crystal & space group & lab value & method & longitudinal speed of sound [km/s] & transverse speed of sound [km/s] & Debye temperature [K] \\
\hline
hcp Tc & P63/mmc & longitudinal speed of sound 6220 m/s (hcp, polycrystal, 298 K), transverse speed of sound 3270 m/s (hcp, polycrystal, 298 K), Debye temperature 411 K (A3) & r²SCAN+D4 & 6.61 & 3.42 & 470 \\
tetragonal TlSe & I4/mcm & Debye temperature 180 K (tetragonal) & optB88-vdW & 2.33 & 1.25 & 133 \\
Pd$_{2}$Si & P$\bar{6}$2m & Debye temperature 337 K (calorimetric, low-temperature specific heat) & LAK & 4.92 & 2.19 & 287 \\
B20 GaPd & - & - & BEEF-vdW & 4.30 & 2.20 & 293 \\